Calculated properties

Zn4Pt4Sr3 (space group I-43m) by MS0 → ΔH_f -0.6 eV atom⁻¹
Al3Rh3Ir2CoTi3 (space group Imm2) by DFT (PBEsol) → ΔH_f -0.9 eV atom⁻¹
Nb2Ta (space group I4/mmm) by r2SCAN+SOC → ΔH_f 0.0 eV atom⁻¹
dizirconium carbide (space group R-3m) by DFT (PBEsol) → ΔH_f -0.7 eV atom⁻¹
IrCoTa2Ge2 (space group Cmm2) by DFT (r2SCAN) → ΔH_f -0.2 eV atom⁻¹
Ni5Pd3B4 (space group Cm) by rSCAN (remark: doubtful: it includes the strain energy of another functional's geometry) → ΔH_f -0.2 eV atom⁻¹
SrCaMo2O8 (space group I-4) by hybrid DFT (HSE06) → ΔH_f -2.6 eV atom⁻¹
Al2PtSrSi (space group I4mm) by DFT (PBEsol) → ΔH_f -0.8 eV atom⁻¹
Sr4MgZnSbAs3 (space group Cm) by MACE-MPA-0+D3(BJ) (machine-learned potential) → ΔH_f -1.0 eV atom⁻¹
CdTlRbSe2 (space group C2/m) by PBEsol+D3(BJ) (remark: doubtful: it includes the strain energy of another functional's geometry) → ΔH_f -0.7 eV atom⁻¹
Ni4PtFeMn2 (space group Cmmm) by hybrid DFT (HSE06) → ΔH_f -0.3 eV atom⁻¹
BiPd8Sr4Sb3 (space group Fmm2) by BEEF-vdW (remark: doubtful: it includes the strain energy of another functional's geometry) → ΔH_f -0.7 eV atom⁻¹
TiSiC2 (space group P-4m2) by MACE-MPA-0 (machine-learned potential) → ΔH_f -0.1 eV atom⁻¹
Co6MnP4 (space group P-6m2) by DFT (PBEsol) → ΔH_f -0.7 eV atom⁻¹
In2Bi2Sb2Te9 (space group C2/m) by rVV10 → ΔH_f -0.2 eV atom⁻¹
NbAuAl (space group I4mm) by PET-MAD-S 1.6 (machine-learned potential) → ΔH_f -0.3 eV atom⁻¹
Ni3Pt2B2 (space group C2/m) by DFT (PBEsol) → ΔH_f -0.3 eV atom⁻¹
UHf3N4 (space group Pm-3m) by hybrid DFT (HSE06) → ΔH_f -1.7 eV atom⁻¹
SnPb2S2Te (space group P-3m1) by SCAN+rVV10 (remark: doubtful: it includes the strain energy of another functional's geometry) → ΔH_f -0.4 eV atom⁻¹
Ce2Br5 (space group P21/m) by DFT (PBEsol) → ΔH_f -1.9 eV atom⁻¹
monoclinic zinc diarsenide by PET-MAD-S 1.6+D3(BJ) (machine-learned potential) → ΔH_f -0.2 eV atom⁻¹ [experiment: formation enthalpy = -7.6 kcal/mol (298 K)]
PdSr2Ge2 (space group C2/m) by DFT (r2SCAN) → ΔH_f -0.7 eV atom⁻¹
PdPtSe3S (space group Cm) by rev-vdW-DF2 → ΔH_f -0.3 eV atom⁻¹
TaHfZr2C2N2 (space group C2/m) by r2SCAN+rVV10 (remark: doubtful: it includes the strain energy of another functional's geometry) → ΔH_f -1.5 eV atom⁻¹